KPbIrH6 (P3m1) was studied in r²SCAN, where its formation energy equals -0.21 eV/atom.
Within r²SCAN, In2BAlAs4 (R3m) is found to have a formation energy of -0.13 eV/atom.
Within DFT-LDA, Rh3Sn (Pm-3m) is found to have a formation energy of -0.18 eV/atom.
Within HSE, Be3PbS3Se (P3m1) is found to have a formation energy of -0.79 eV/atom.